First-principles data

Q: What does r²SCAN give for α-ThSi2-type LaSi2 in No. 141 (applied [110]–[001] shear of +6.75%)?
A: The density of electronic states g(E) within roughly 0.2 eV on either side of the Fermi level is 0.430 states/eV per atom, the E_strain is 14.23 meV atom⁻¹ and the stress in shear is 3.078 GPa.

Task: estimate the optB88-vdW result for CoAg2Cu in P2/m (+1.6% biaxial strain in the (010) plane, other dimensions held).
Answer: density of electronic states g(E) within roughly 0.2 eV on either side of the Fermi level 0.924 states/eV per atom, average electron speed at the Fermi level 2.904 10⁵ m/s, spin polarization near the Fermi level -67.06 % and largest local magnetic moment (spin contribution) 1.539 Bohr magnetons

Q: What does LDA give for trigonal InGa2AsSb2 in No. 156?
A: The density of electronic states g(E) within roughly 0.2 eV on either side of the Fermi level is 0.077 states/eV per atom.

Q: What does GGA-PBE give for Zr3TiN4 in P4/mmm?
A: The density of electronic states g(E) within roughly 0.2 eV on either side of the Fermi level is 0.383 states/eV per atom.

Q: What does LDA give for Ti3MoSi3Ge in Pmm2 (+1.6% biaxial strain in the (100) plane)?
A: The density of electronic states g(E) within roughly 0.2 eV on either side of the Fermi level is 0.629 states/eV per atom.

Task: estimate the LDA result for trigonal Ti3CN2 in No. 164 (biaxially strained by +1.5% in the (11-20) plane) (remark: doubtful: the k-mesh, or the interpolation on it, may be too coarse).
Answer: density of electronic states g(E) within roughly 0.2 eV on either side of the Fermi level 0.397 states/eV per atom

Task: estimate the r²SCAN result for orthorhombic WHfO4 in No. 65.
Answer: density of electronic states g(E) within roughly 0.2 eV on either side of the Fermi level 0.762 states/eV per atom

Task: estimate the rev-vdW-DF2 result for orthorhombic CuN2 in No. 63 (at 20 GPa).
Answer: density of electronic states g(E) within roughly 0.2 eV on either side of the Fermi level 0.442 states/eV per atom

Task: estimate the GGA-PBE result for hexagonal Ni2AsBr in No. 187.
Answer: density of electronic states g(E) within roughly 0.2 eV on either side of the Fermi level 0.800 states/eV per atom and average electron speed at the Fermi level 2.881 10⁵ m/s

Task: estimate the r²SCAN result for monoclinic Ru2PtNi in No. 10 (at 5 GPa).
Answer: density of electronic states g(E) within roughly 0.2 eV on either side of the Fermi level 1.371 states/eV per atom and average electron speed at the Fermi level 3.287 10⁵ m/s

Q: What does rSCAN give for orthorhombic ZrHfN2 in No. 59?
A: The density of electronic states g(E) within roughly 0.2 eV on either side of the Fermi level is 0.304 states/eV per atom.

Q: What does GGA-PBE give for orthorhombic Cd5Ga3 in No. 47 (using the In5Ga3 cell parameters)?
A: The density of electronic states g(E) within roughly 0.2 eV on either side of the Fermi level is 0.417 states/eV per atom.

Q: What does GGA-PBE give for tetragonal YPt2InP in No. 129 (at 5 GPa)?
A: The density of electronic states g(E) within roughly 0.2 eV on either side of the Fermi level is 0.595 states/eV per atom.

Q: What does LDA (VWN) give for tetragonal LaCu2Ge2 in No. 139?
A: The density of electronic states g(E) within roughly 0.2 eV on either side of the Fermi level is 0.293 states/eV per atom.

Task: estimate the GGA-PBEsol result for a sheet of ZrSSe (on the lattice of TiSSe).
Answer: density of electronic states g(E) within roughly 0.2 eV on either side of the Fermi level 0.277 states/eV per atom

Q: What does GGA-PBE give for orthorhombic TiTa2NbC4 in No. 65 (biaxially strained by +0.8% in the (001) plane)?
A: The density of electronic states g(E) within roughly 0.2 eV on either side of the Fermi level is 0.321 states/eV per atom, the E_strain is 2.675 meV atom⁻¹ and the average in-plane normal stress (+ tensile, − compressive) is 4.948 GPa.

Q: What does LDA (VWN) give for orthorhombic Ti4CN3 in No. 65 (biaxially strained by -2% in the (001) plane)?
A: The density of electronic states g(E) within roughly 0.2 eV on either side of the Fermi level is 0.363 states/eV per atom.

Task: estimate the GGA-PBE result for tetragonal CoNiSi4 in No. 123.
Answer: density of electronic states g(E) within roughly 0.2 eV on either side of the Fermi level 0.187 states/eV per atom

Q: What does LDA give for monoclinic SnCdSeTe in No. 6 (using the SnGeSeTe cell parameters)?
A: The density of electronic states g(E) within roughly 0.2 eV on either side of the Fermi level is 0.221 states/eV per atom.

Q: What does rev-vdW-DF2 give for orthorhombic ZrTi2Si2Ge in No. 65 (uniaxial [100] strain of +0.75%)?
A: The density of electronic states g(E) within roughly 0.2 eV on either side of the Fermi level is 0.548 states/eV per atom, the E_strain is 0.418 meV atom⁻¹ and the tension-positive uniaxial stress is 1.107 GPa.

Q: What does vdW-DF-cx give for B2 IrAl in Pm-3m (remark: doubtful)?
A: The density of electronic states g(E) within roughly 0.2 eV on either side of the Fermi level is 0.278 states/eV per atom and the average electron speed at the Fermi level is 4.480 10⁵ m/s.

Task: estimate the revPBE result for tetragonal NaFeAs in No. 129 (uniaxial [001] strain of -1%) (remark: doubtful).
Answer: density of electronic states g(E) within roughly 0.2 eV on either side of the Fermi level 0.507 states/eV per atom

Task: estimate the PW91 result for hexagonal WRh3 in No. 194.
Answer: density of electronic states g(E) within roughly 0.2 eV on either side of the Fermi level 0.748 states/eV per atom

Q: What does LDA give for a nanosheet of CoTiO2Br2?
A: The density of electronic states g(E) within roughly 0.2 eV on either side of the Fermi level is 0.576 states/eV per atom, the spin polarization near the Fermi level is -89.79 % and the largest local magnetic moment (spin contribution) is 2.388 Bohr magnetons.

Q: What does PBE+D3(BJ) give for AlIn3N2As2 in Pm (-1.5% uniaxial strain along [100])?
A: The density of electronic states g(E) within roughly 0.2 eV on either side of the Fermi level is 0.136 states/eV per atom, the E_strain is 0.512 meV atom⁻¹ and the tension-positive uniaxial stress is -0.557 GPa.

Q: What does GGA-PBE give for PtNiSi in F-43m (at 10 GPa)?
A: The density of electronic states g(E) within roughly 0.2 eV on either side of the Fermi level is 0.593 states/eV per atom and the average electron speed at the Fermi level is 6.803 10⁵ m/s.

Task: estimate the GGA-PBEsol result for Ni2BiSb in P-6m2.
Answer: density of electronic states g(E) within roughly 0.2 eV on either side of the Fermi level 0.579 states/eV per atom and average electron speed at the Fermi level 6.070 10⁵ m/s

Task: estimate the vdW-DF result for orthorhombic NiSn4 in No. 68 (remark: doubtful).
Answer: density of electronic states g(E) within roughly 0.2 eV on either side of the Fermi level 0.456 states/eV per atom

Task: estimate the LDA result for monoclinic RuCo in No. 12.
Answer: density of electronic states g(E) within roughly 0.2 eV on either side of the Fermi level 1.308 states/eV per atom, average electron speed at the Fermi level 3.078 10⁵ m/s, spin polarization near the Fermi level 8.75 % and largest local magnetic moment (spin contribution) 0.936 Bohr magnetons

Task: estimate the r²SCAN result for hexagonal CoSe in No. 194 (at 3 GPa).
Answer: density of electronic states g(E) within roughly 0.2 eV on either side of the Fermi level 0.763 states/eV per atom and average electron speed at the Fermi level 3.556 10⁵ m/s

Q: What does GGA-PBEsol give for hexagonal Ni3CuIn2 in No. 187 (at 12 GPa)?
A: The density of electronic states g(E) within roughly 0.2 eV on either side of the Fermi level is 0.485 states/eV per atom.

Task: estimate the optB86b-vdW result for monoclinic PdNiGeSi in No. 6 (+2.4% uniaxial deformation along [100], cell otherwise fixed).
Answer: density of electronic states g(E) within roughly 0.2 eV on either side of the Fermi level 0.303 states/eV per atom